Q: What does ωB97M-V//ωB97X-D3(BJ) give for the gas-phase reaction Ni(CO)3(NH3)⁻ (weakly bound complex) → Ni(CO)3⁻ + NH3 (remark: not checked against measurements)?
A: The ΔE_diss(0 K) is 0.21 eV.

Q: What does ωB97M-V//ωB97X-D3(BJ) give for the Cl⁻ + AlClBr dissociation channel of isolated AlCl2Br⁻ (remark: not checked against measurements)?
A: The ΔE_diss(0 K) is 2.70 eV.